Calculated properties

| Compound | Case | Method | Remark | Result |
|---|---|---|---|---|
| amorphous GaZnO_x (Ga/Zn = 1/2) | Zn atom (bonded to 5 O; 2.16 Å from the defect) at an O vacancy holding two H (charge +2; as one H on metal and a hydroxyl; the missing O was bonded to 1 Ga and 3 Zn; nearest metals Zn at 1.7 Å, Zn at 2.0 Å, Zn at 2.9 Å, Ga at 3.0 Å and Zn at 3.1 Å) | r2SCAN | such values missed their lab check; a learned potential made the glass; includes a lasting rearrangement of the glass | C_Q(⁶⁷Zn) 17.4 MHz; quadrupolar asymmetry parameter η_Q 0.38 |
| Si_C near the 4H-SiC(1-100)/SiO2 interface | 1.0 Å into the 4H-SiC from interface 2, at a site bonded to 4 Si | HSE06 | one site in one model; its rebonding leaves an atom further out short of a bond; this method missed its lab check | effective correlation energy U for defect charge q = +1 0.45 eV |
| β-Si3N4(0001) (clean, reconstructed surface) | one impact of a neutral 15 eV Ar atom, incident along the normal, aimed at a point 0.1 Å from the highest atom, which is N, on a line that passes 0.10 Å from N at the top and 1.47 Å from Si 0.6 Å below the top, slab at 0 K | r²SCAN molecular dynamics | one trajectory, not a mean | maximum depth d_max of Ar below the topmost host atom (negative above it) -0.79 Å; minimum projectile–N distance along the trajectory 1.82 Å; minimum projectile–Si distance along the trajectory 2.34 Å; highest single-atom silicon recoil energy in the target 0.71 eV; highest single-atom nitrogen recoil energy in the target 6.52 eV |
| reaction H2* + Cl* → HCl* + H* on Si-terminated Mo3Si(110) precovered with 8.9 Cl per nm² | 1.35 nm² cell | rev-vdW-DF2 | this method missed its lab check on clean surfaces' barriers; the layer rearranges into a higher form than its reference, and a lower one may exist; the barrier may be too low, as DFT didn't follow the whole path | activation energy relative to the separately adsorbed reactants 0.88 eV; E_TS − E(separately adsorbed products) 1.38 eV |